Simulation summary

| Compound | Symmetry | Theory | Remark | Mixing energy relative to Nb$_{2}$IrCo$_{3}$ and Nb$_{2}$RuCo$_{3}$ in the R$\bar{3}$m structure [meV/atom] |
|---|---|---|---|---|
| rhombohedral Co$_{12}$Ir$_{3}$RuNb$_{8}$ | R$\bar{3}$m, #166 | r2SCAN | doubtful: the cell and its end members may not have kept one structure | 0.913 |